DFT results

With HSE06-D3(BJ)//r2SCAN+rVV10, we obtain for the etch step (*Si)(*SiH)2Si• + CH3F(g) → (*Si)(*SiH)2SiF + CH3(g) (the dangling bond taking F from CH3F) on Si(110), with one H on each top Si atom (1.25 nm² cell) (remark: its k-points omit Γ, so the gap may be too wide) a vacuum-aligned lowest unoccupied level of the product slab, free of gaseous products of -3.18 eV.